r²SCAN+rVV10 predicts that CsTl2PaI8 [P2/m, no. 10] has an electrons per atom (filled shells, Cs 5p) of 6.0, a band centre from the valence band top (filled shells, Cs 5p) of -7.88 eV, an electrons per atom (filled shells, Tl 6s) of 2.0, a band centre from the valence band top (filled shells, Tl 6s) of -4.14 eV, an electrons per atom (filled shells, Tl 6p) of 1.0 and an electrons per atom (filled shells, Pa 6d) of 2.8.

DFT (r2SCAN) gives Hf2V4Ga3C3 [C2/c] a states at Fermi level with spin-orbit coupling of 0.45 per eV per atom.

r²SCAN+rVV10 gives C9H5N3S [P-1, no. 2] a distance to the next valence band of 0.04 eV.

DFT (r2SCAN) gives FeCoNi2 [I4/mmm, no. 139] a site moments (Fe) of 3.01 μB, a site moments (Co) of 1.88 μB and a site moments (Ni) of 0.74 μB.

r²SCAN+rVV10 gives CsAg3ZrSe4 [P-43m, no. 215] a calculated least direct gap of 2.13 eV.

DFT (r2SCAN) gives Ba4RhAg [C2/c] a calculated band gap of 0.00 eV.

r²SCAN+rVV10 gives Sn4SeS5 [C2/m, no. 12] (remark: metallic, and in good metals electrons carry most of the heat) a bulk over shear modulus of 1.83, a longitudinal sound speed of 3.24 km/s, a transverse sound speed of 1.82 km/s, a mean sound speed of 2.03 km/s, a Debye temperature of 205 K and a minimum lattice thermal conductivity of 0.44 W/(m K).

r²SCAN+U predicts that Tl2InMoF6 [Pmmn, no. 59] has a site moments (Mo) of 1.71 μB.